Computed values

Q: What does LAK with a full core hole on r²SCAN geometries give for an O atom (neighbours Zn at 1.99 Å (which has 5 O), In at 2.15 Å (6 O), In at 2.18 Å (5 O), Zn at 2.50 Å (5 O)) in amorphous InGaZnO₄ generated with a cooling rate of 270 K/ps (defect-free, melt-quenched sample 2, broadened by 1 eV, energy scale aligned to the experimental peak of ZnO) (remark: not checked against measurements; a learned potential made the glass)?
A: The σ_peak (O K-edge absorption, 1st of 4 peaks) is 0.97 Mb, the maximum cross-section σ_max of O K-edge absorption peak 2 of 4 is 0.74 Mb, the O K-edge XANES peak cross-section (peak 3 of 4) is 0.50 Mb and the maximum cross-section of the 4th of 4 peaks in the O K-edge absorption spectrum is 0.36 Mb.